DFT results

r²SCAN gives melt-quenched amorphous Al–Si–La–O (18.6 at.% Al, 14.1 at.% Si, 4.5 at.% La and 62.8 at.% O) (remark: a learned potential made the glass) an energy of formation per atom of -3.115 eV/atom.
r2SCAN+D3 gives amorphous As23Te40Se37 (remark: a learned potential made the glass) an energy of formation per atom of 0.0472 eV/atom.
r2SCAN+D3 gives melt-quenched amorphous AsTe (atomic ratio As:Te = 19:81) (remark: a learned potential made the glass) an energy of formation per atom of 0.117 eV/atom.
r²SCAN predicts that amorphous La54Al26Si20 oxide (remark: a learned potential made the glass) has an energy of formation per atom of -3.425 eV/atom.
r²SCAN gives melt-quenched amorphous Mg–Si–Al–Ta–O (20 at.% Mg, 9.6 at.% Si, 5.2 at.% Al, 5.2 at.% Ta and 60 at.% O) (remark: a learned potential made the glass) an energy of formation per atom of -2.957 eV/atom.
r²SCAN gives melt-quenched amorphous Si–La–O–N (34 at.% Si, 1.8 at.% La, 51.4 at.% O and 12.8 at.% N) (remark: a learned potential made the glass) an energy of formation per atom of -2.494 eV/atom.
r²SCAN predicts that amorphous Si58Al28Y14 oxynitride with 22% N (remark: a learned potential made the glass) has an energy of formation per atom of -2.621 eV/atom.
r2SCAN+D3 predicts that melt-quenched amorphous AsSeS (atomic ratio As:Se:S = 34:28.4:37.6) (remark: a learned potential made the glass) has an energy of formation per atom of -0.0279 eV/atom.